First-principles data

r²SCAN run on LiInAl4S8 (space group F-43m), (100) surface (remark: may be polar) finished: surface energy = 0.46 J/m2
r2SCAN+rVV10 run on NaHf5Te10 (space group P-1) finished: energy of formation = -0.99 eV/atom
r2SCAN0 run on Ba₇Sr₈VO₁₆ (space group R3̄m) finished: energy of formation = -2.79 eV/atom
r2SCAN+U run on In₂V₂O₇ (space group P1̄) (remark: the magnetic order is undecided) finished: largest atomic moment = 0.91 μB, magnetisation = 0.16 T, lead of parallel spins over the best other order = 0.2 meV per magnetic atom
r2SCAN+rVV10 run on C14 ScRu₂ (101̄2) surface finished: work function = 3.98 eV
r²SCAN run on CsFe₂S₃ (space group Cmcm) finished: theoretical least direct gap = 1.43 eV
GGA-PBEsol run on CaNi₄B (space group P6/mmm) finished: shear modulus = 69 GPa, Young's modulus = 181 GPa
r²SCAN run on Ca₄Ta₂O₉ (space group P3̄c1) finished: density = 5.49 g/cm³, energy above competing phases = 16 meV/atom, cohesive energy = 6.63 eV/atom
r2SCAN+rVV10 run on Hg₂BeTe₃ (010) surface (space group Cmc2₁) finished: surface energy = 0.30 J/m2
HSE06+D3 run on Sb₃AsTe₆ (space group P2₁/m) finished: theoretical least direct gap = 0.46 eV, theoretical band gap with spin-orbit coupling = 0.26 eV, density = 6.51 g/cm³, energy above competing phases = 66 meV/atom
r2SCAN+U+rVV10 run on Magnéli phase V₄O₇ (120) surface finished: ionization energy = 5.07 eV
r²SCAN run on Pb2HfTiO6 (space group I4mm) finished: density = 9.15 g/cm³, energy above competing phases = 26 meV/atom, cohesive energy = 6.01 eV/atom
r²SCAN run on ScNi₅ (213̄1) surface (space group P6/mmm) finished: surface energy = 2.23 J/m2
the study of doping limits (r2SCAN+rVV10, against HSE06's band edges) run on CuHg₂InSe₄ (space group Cm) finished: n-type doping limit below the conduction-band bottom = -0.37 eV, p-type doping limit above the valence-band top = 0.32 eV
r2SCAN with spin-orbit coupling run on Ag2HgGeTe2Se2 (space group C2) finished: spin splitting at the valence edge in r2SCAN = 135 meV, linear coefficient of the valence edge's spin splitting in r2SCAN = 3.06 eV Å, share of Rashba's pattern in the valence edge's spins in r2SCAN = 66 %, share of the valence edge's spins on one axis in r2SCAN = 91 %, overall share of the valence edge's spins on one axis in r2SCAN = 82 %
r2SCAN (on a learned potential's structures, which DFT didn't relax again where its forces were small, with any size correction from that potential's own relaxations) run on Zn2SnO4 (space group P4122), ion: H, by: interstitial, directions: 3 finished: migration barrier for interstitial H in all three directions = 0.696 eV
r2SCAN+U ΔSCF, scaled to measurement run on larnite (Ca₂SiO₄) finished: estimated energy of Eu²⁺'s lowest 4f-5d absorption = 2.58 eV
r²SCAN run on Nb7SbSi8O32 (space group I-42m) finished: volume = 10.8 Å³/atom
the study of doping limits (r2SCAN+rVV10, against HSE06's band edges) run on TiGeTe₄ (space group Cmc2₁) finished: n-type doping limit below the conduction-band bottom = 0.07 eV, p-type doping limit above the valence-band top = -0.47 eV
HSE06 run on GaTeI (space group Pnma) finished: theoretical band gap = 2.32 eV
r²SCAN run on PrAgSn (space group P63mc) (remark: 4f moments left out) finished: net moment = 0.00 μB/atom
r²SCAN run on MnHf₁₅O₃₂ (space group P1) finished: density = 10.12 g/cm³, energy above competing phases = 43 meV/atom, cohesive energy = 7.60 eV/atom
RPBE run on Li₅InSn (0001) surface (space group R3m) finished: adsorption energy of O by RPBE = -1.16 eV, adsorption energy of CO by RPBE = -0.50 eV, adsorption energy of O less that of CO by RPBE = -0.66 eV
r²SCAN run on CoAs₂O₆ (space group P3̄1m) finished: energy of formation = -1.31 eV/atom